PBEsol gives ordered In$_{0.5}$Sc$_{0.5}$N (P3m1) (+2% biaxial (0001) strain at constant perpendicular cell length) a calculated smallest direct gap of 1.302 eV.

HSE06@PBE gives Si$_3$ZrO$_8$ (Cmmm) a calculated band gap of 3.35 eV.